DFT results

compound & symmetry & case & theory & remark & result \\
\hline
Ga2Al2N3As & Cm, no. 8 & Al_Ga× (site 4 of 4), periodic cell with 32 atoms & GGA-PBEsol & doubtful: it relaxed to a cell whose proportions differ from the given one's by over 8% & near-Fermi-level density of states (DOS, window half-width ≈ 0.4 eV) 0.061 states/eV per atom \\
InAl3AsSb3(010) surface & Cm, no. 8 & film 8.7 angstroms in thickness & HSEsol & - & calculated bandgap 1.42 eV \\
Li4YLu3Pt4Ge4 & P-43m, no. 215 & - & r²SCAN & doubtful: two programs disagree under PBEsol & conduction-band effective mass 0.29 m_0 \\
Ta6CoC3S6 & C2/m, no. 12 & V_C× (site 1 of 2), vs. pure elements, 32 atoms/cell & r²SCAN+rVV10 & doubtful: it includes the strain energy of another functional's geometry & formation energy 2.48 eV \\
Ti4MoIr3(100) surface & I4/mmm, no. 139 & film 8.8 angstroms in thickness & r²SCAN+SOC & - & work function φ 4.60 eV \\
ZrTiSe3Te & P3m1 & neutral Te-on-Ti antisite, 54-atom cell, from the pure elements & r²SCAN & doubtful: it includes the strain energy of another functional's geometry & formation energy 3.90 eV \\
Sn2Si2Ge3 & Cm, no. 8 & In_Sn (site 2 of 4), substituted fraction x = 1/12 & DFT-LDA & - & calculated gap between the highest occupied and lowest unoccupied levels 0.000 eV \\
LaRuIn4(001) surface & Pmma, no. 51 & film 14.8 angstroms in thickness & HSE & doubtful: it includes the strain energy of another functional's geometry & E_surf 1.01 J/m2 \\
Y3Bi2S(10-10) surface & P-3m1, no. 164 & film 14.6 angstroms in thickness & r²SCAN & - & E_surf 1.18 J/m2 \\
ilmenite-type ZnGeO3 & - & Co_Ge, substituted fraction x = 1/8 & GGA-PBEsol & - & total spin magnetic moment of the cell 1 μB; largest atomic spin magnetic moment 0.671 μB \\
YNiCuZn(11-20) surface & R3m, no. 160 & film 6.2 angstroms in thickness & rMS-RPBEl & doubtful: it includes the strain energy of another functional's geometry & E_surf 1.35 J/m2 \\
In3Ga2PSb4(010) surface & Imm2, no. 44 & film 8.8 angstroms in thickness & HSE & doubtful: it includes the strain energy of another functional's geometry & E_surf 0.47 J/m2 \\
L12 Pt3In & Pm-3m & (311) surface, 4.8 Å film & GGA-PBEsol & - & E_surf 1.82 J/m2 \\
Pb4SnS4Se(010) surface & Imm2, no. 44 & film 8.9 angstroms in thickness & r²SCAN & - & E_surf 0.25 J/m2 \\
RuPt8 & I4/mmm, no. 139 & - & r²SCAN & doubtful: the cells may be in different spin or electronic states, so their differences needn't come from the stated change & atomic volume 15.1 Å³/atom \\
TaTi2Sn2Se10 & P3m1 & neutral Sn vacancy (site 1 of 2), 45-atom cell, from the pure elements & MACE-MPA-0 (machine-learned potential) & doubtful: it includes the strain energy of another functional's geometry & formation energy 3.57 eV \\